DFT results

Q: What does r2SCAN+rVV10 give for Si<sub>Ni</sub> in InNi<sub>3</sub> [P6<sub>3</sub>/mmc] (substitution level 1/18) (remark: doubtful)?
A: The total magnetic moment per cell is 0.000 μB.

Task: estimate the DFT (r2SCAN) result for Ga<sub>3</sub>NAsSb [Cm].
Answer: length of lattice vector a 12.76 Å, b 3.835 Å, length of lattice vector c 5.391 Å, mass density 5.819 g/cm^3, average distance from each atom to its closest neighbor 2.173 Å and β (conventional cell) 114.7 °

Q: What does rMS-RPBEl give for V<sub>As</sub>[0] in Sc<sub>3</sub>CAs [Cmcm] (30-atom host supercell, chemical potentials taken from the elemental phases) (remark: doubtful: it includes the strain energy of another functional's geometry)?
A: The energy of formation is 3.64 eV.

Q: What does DFT (r2SCAN) give for I<sub>Se</sub> (6-fold site) in ZrCa<sub>6</sub>Se<sub>8</sub> [I4/mmm] (substitution level 1/16)?
A: The length of lattice vector a is 8.362 Å, the length of lattice vector c is 11.83 Å, the avg. dopant–NN distance (6 neighbors) is 3.105 Å and the ΔV/V (per-atom volumes) is 1.209 %.

Task: estimate the DFT-PBEsol result for hexagonal cesium vanadium trichloride [P6<sub>3</sub>/mmc] (remark: not the ground state).
Answer: ΔE<sub>f</sub> -1.60 eV atom⁻¹

Task: estimate the DFT (r2SCAN) result for CoFe<sub>3</sub>Ta<sub>2</sub> [P6<sub>3</sub>/mmc].
Answer: theoretical band gap 0.00 eV

Task: estimate the DFT-PBEsol result for Sb<sub>Cd</sub> (site 1 of 2) in CdMgTe<sub>2</sub> [Cm] (substitution level 1/12).
Answer: substitution energy 2.19 eV

Q: What does DFT-PBEsol give for a (101) slab of Al<sub>4</sub>Co<sub>5</sub>Ti [P4/mmm] (d<sub>slab</sub> = 8.4 Å)?
A: The WF is 4.14 eV.